Calculated properties

(10-10) PdYMg surface [P-62m], film thickness 12.8 Å by r2SCAN+D3(BJ)-ATM => D(E) averaged from about 0.2 eV below to about 0.2 eV above E_F 0.819 states/eV per atom
(100) CuLa3 surface [Imm2], film thickness 5.4 Å by HSE06 (remark: doubtful: it includes the strain energy of another functional's geometry) => surface energy 0.86 J/m2
PdYMg2 [Cmcm] by PBEsol (remark: without LO-TO splitting) => highest optical phonon frequency at Γ 262 cm-1
(110) HgCu2SiS2Se2 surface [Fmm2], film thickness 5.6 Å by r2SCAN => surface energy 0.33 J/m2